Q: What does DFT (r2SCAN) give for the (010) monoclinic Y$_6$P$_5$As surface (#12) (film thickness 17.9 Å)?
A: The mean NN distance is 2.796 Å, the separation of the film's two opposite outermost atomic planes is 16.20 Å and the shortest interatomic distance d$_{min}$ is 2.707 Å.

Task: estimate the DFT (r2SCAN) result for RbAmCO5 (P63/mmc) (remark: doubtful).
Answer: N(E) within ~0.4 eV of E$_F$ 0.333 states/eV per atom and spin polarisation near the Fermi level 100 %

Q: What does MACE-MPA-0 (machine-learned potential) give for hexagonal Sc$_3$RuCoAlGa$_3$ (#174)?
A: The bulk modulus B$_0$ is 106 GPa.

Q: What does DFT-PBEsol give for monoclinic Sr$_6$Si$_2$SO (#12) (remark: doubtful: the cell and its end members may not have kept one structure)?
A: The enthalpy of mixing ΔH$_{mix}$ from the Imma end members Sr$_3$SiO and Sr$_3$SiS is 25.61 meV per atom.

Task: estimate the BLYP result for tetragonal FePd$_2$Au (#123).
Answer: N(E) within ~0.2 eV of E$_F$ 0.647 states/eV per atom, mean magnitude of the group velocity on the Fermi surface 4.974 10⁵ m/s, spin polarisation near the Fermi level -61.98 % and largest on-site spin moment 3.074 μ_B

Task: estimate the DFT (LDA) result for the (010) surface of CoPt3Ni3 (Imm2) (9.0 Å film).
Answer: net magnetization 0.72 μB per atom

Q: What does DFT (r2SCAN) give for tetragonal CsBrF (#139)?
A: The Hill shear modulus is 7.91 GPa, the E$_{Hill}$ is 20.99 GPa, the elastic modulus C$_{11}$ is 26.78 GPa, the elastic modulus C$_{12}$ is 14.61 GPa, the elastic modulus C$_{13}$ is 12.66 GPa and the elastic modulus C$_{33}$ is 56.01 GPa.

Q: What does DFT (r2SCAN) give for rhombohedral Al$_3$B$_4$N$_6$As (#160)?
A: The unit cell dimension a is 2.927 Å and the lattice constant c is 50.73 Å.

Task: estimate the r²SCAN+D3(BJ)-ATM result for Si substituting for B (SiB) in rhombohedral Sr$_3$B$_2$O$_6$ (#167) (sublattice concentration 1/8).
Answer: net spin magnetic moment per cell 1 μ_B and largest on-site spin moment 0.093 μ_B

Q: What does SOGGA give for hexagonal BeZn$_2$STe$_2$ (#186) (remark: without LO-TO splitting)?
A: The highest-frequency Γ mode without LO–TO splitting is 585 cm⁻¹.

Q: What does mTASK give for orthorhombic Nb$_5$B$_2$As (#69)?
A: The N(E) within ~0.4 eV of E$_F$ is 0.249 states/eV per atom.

Q: What does DFT (r2SCAN) give for a neutral La vacancy (VLa) (site 1 of 5) in tetragonal La$_{12}$Y$_3$In (#123) (simulation box of 32 atoms)?
A: The mean radial displacement of the defect's first coordination shell (positive outward) is -0.064 Å.

Task: estimate the MGGAC result for the (010) surface of Pd3Ag2Sn (Cmmm) (18.4 Å film).
Answer: E$_{vac}$ − E$_F$ 4.41 eV

Q: What does hybrid DFT (HSE06) give for rhombohedral AuBi$_2$Sb (#166)?
A: The N(E) within ~0.4 eV of E$_F$ is 0.409 states/eV per atom.

Q: What does DFT (r2SCAN) give for Zn10S2TeSe7 (P1) (far pair) (remark: doubtful: the cell, or its vacuum, may be too small for this result)?
A: The pair binding energy (negative = bound) is -0.035 eV.

Q: What does HSE12s give for a neutral Si-on-Te antisite (SiTe) (site 2 of 2) in monoclinic Y$_6$SiTe$_3$S$_2$ (#12) (simulation box of 36 atoms)?
A: The N(E) within ~0.4 eV of E$_F$ is 0.318 states/eV per atom.

Q: What does DFT-PBEsol give for the (11-20) surface of TiMo3Ga2C2 (P3m1) (6.1 Å film)?
A: The E$_{vac}$ − E$_F$ is 3.88 eV.

Q: What does HSE12 give for the (010) monoclinic Cs$_2$CaCd$_2$S$_4$ surface (#12) (film thickness 6.3 Å) (remark: doubtful: the cell's symmetry or starting geometry may have kept it from a lower structure)?
A: The theoretical E$_g$^dir is 2.190 eV.

Q: What does DFT-PBEsol give for the (100) tetragonal PtZn$_3$ surface (#139) (film thickness 9.5 Å)?
A: The theoretical E$_g$ is 0.00 eV.

Task: estimate the DFT (LDA) result for the (100) tetragonal La$_2$SbO$_2$ surface (#139) (film thickness 8.0 Å) (remark: doubtful).
Answer: E$_{vac}$ − E$_F$ 3.16 eV

Q: What does HSE12s give for rhombohedral Ti$_3$AgTe$_6$ (#148)?
A: The N(E) within ~0.2 eV of E$_F$ is 0.400 states/eV per atom.

Q: What does DFT-PBEsol give for a neutral Al vacancy (VAl) (11-fold site) in trigonal RhAl$_6$Ge$_2$ (#157) (54-atom cell, μ$_i$ = μ$_i$(pure element)) (remark: doubtful)?
A: The energy of formation is 0.66 eV.

Task: estimate the DFT (r2SCAN) result for the (110) monoclinic Ba$_2$Zr$_3$O$_8$ surface (#12) (film thickness 17.2 Å).
Answer: valence band maximum below the vacuum level 5.22 eV

Q: What does DFT (r2SCAN) give for the (100) tetragonal ThPd$_2$Ge$_2$ surface (#139) (film thickness 4.3 Å)?
A: The surface energy is 1.39 J m-2.

Task: estimate the DFT (r2SCAN) result for tetragonal Sc$_5$RhAg$_4$ (#123).
Answer: unit cell dimension a 3.350 Å, lattice constant c 17.09 Å, ρ 6.570 g/cc, mean NN distance 2.904 Å and shortest interatomic distance d$_{min}$ 2.825 Å

Q: What does DFT-PBEsol give for tetragonal Sc$_5$CuZn$_4$ (#123)?
A: The N(E) within ~0.2 eV of E$_F$ is 0.898 states/eV per atom, the Hill shear modulus is 46.45 GPa, the E$_{Hill}$ is 118.2 GPa, the elastic modulus C$_{11}$ is 122.1 GPa, the elastic modulus C$_{12}$ is 68.90 GPa and the elastic modulus C$_{13}$ is 69.07 GPa.

Task: estimate the DFT (r2SCAN) result for the (10$\bar{1}$1) rhombohedral PbHfO$_3$ surface (#148) (film thickness 13.9 Å).
Answer: EA 2.55 eV

Q: What does DFT (r2SCAN) give for Ta substituting for Zr in Hf3Zr3FeBi2 (P-62m) (11.1% Ta)?
A: The unit cell dimension a is 7.822 Å, the lattice constant c is 3.665 Å, the ⟨d⟩ from the doped site to its 13 NNs is 3.237 Å and the relative change in volume per atom is -0.534 %.

Task: estimate the DFT-PBEsol result for the (110) cubic MnRh$_2$Ga surface (#225) (film thickness 10.6 Å).
Answer: net magnetization 1.03 μB per atom

Q: What does N12 give for rhombohedral Hf$_5$ZrS$_3$ (#146)?
A: The theoretical E$_g$ is 0.00 eV.

Q: What does sX-LDA give for a nanosheet of triclinic CdAlCl$_4$ (#2) (2-layer-thick film)?
A: The theoretical E$_g$^dir is 3.652 eV.

Task: estimate the PET-OMat-S (machine-learned potential) result for tetragonal MoCoNi$_2$Si$_5$ (#119).
Answer: Hill shear modulus 57.53 GPa, E$_{Hill}$ 154.7 GPa, elastic modulus C$_{11}$ 239.8 GPa, elastic modulus C$_{12}$ 115.1 GPa, elastic modulus C$_{13}$ 139.8 GPa and elastic modulus C$_{33}$ 225.3 GPa